Calculated properties

Crystal & Symmetry & System & Method & Remark & Result \\
\hline
TaNbS5 & P1 & - & DFT (PBE) & - & conduction-band effective mass 0.58 mₑ \\
Hf2P & P-62m & - & RPBE & - & density of states within about 0.2 eV of the Fermi energy 0.734 states/eV per atom \\
intermetallic MnFe$_{4}$Pd$_{2}$Ni$_{3}$ & P4mm & - & DFT (PBE) & - & average volume per atom 12.6 Å³ per atom \\
hexagonal germanium dioxide & - & +3% (0001) biaxial strain, out-of-plane dimension fixed & revPBE & doubtful & directional harmonic mean hole mass ⟨1/m$_{h}$*⟩⁻¹ 3.763 mₑ \\
In$_{2}$PN & P$\bar{4}$m2 & - & DFT (LDA) & - & lowest zone-center optical phonon frequency (negative if imaginary) 86.24 cm-1 \\
Zn2TiGeO6 & R3 & - & MACE-MPA-0 (machine-learned potential) & - & c$_{44}$ 23.03 GPa \\
SnSi$_{4}$C$_{5}$ & P3m1 & under biaxial strain of +1.5% in the (0001) plane & GFN1-xTB (tight binding) & - & average volume per atom 11.9 Å³ per atom \\
GeSi$_{3}$C$_{4}$ & P3m1 & +1.5% uniaxial deformation along [0001] & GLLB-SC & - & calculated smallest valence-to-conduction band gap at the same k-point 4.551 eV \\